{"formula": "monoclinic Cs3Ce2TbS6", "sg": "C2/m", "xc": "HSE06", "remark": "4f levels left out", "calculated direct band gap [eV]": 2.86}
{"formula": "monoclinic K3Zn2FeF9", "sg": "C2/m", "xc": "r2SCAN+U", "calculated direct band gap [eV]": 2.78}
{"formula": "rhombohedral silver metavanadate", "sg": "R-3", "xc": "HSE06", "calculated direct band gap [eV]": 2.78, "calculated E_gap with SO coupling [eV]": 2.64}
{"formula": "monoclinic Ba6P2N", "sg": "P21/c", "xc": "HSE06", "calculated direct band gap [eV]": 0.30}